trigonal ZnBaLiF<sub>6</sub> (space group P312) / PET-MAD-S 1.6 (machine-learned potential) / polycrystalline shear modulus in the Voigt-Reuss-Hill approximation: 18.49 GPa / Hill-averaged Young's modulus: 49.29 GPa / C<sub>11</sub>: 73.78 GPa / C<sub>12</sub>: 37.70 GPa / C<sub>13</sub>: 34.45 GPa / C<sub>33</sub>: 81.91 GPa
Si2CGe (space group P-4m2), -1.5% uniaxial strain along [100] / DFT-PBEsol / frequency of the lowest Γ-point optical mode (negative values denote imaginary frequencies): 72.60 1/cm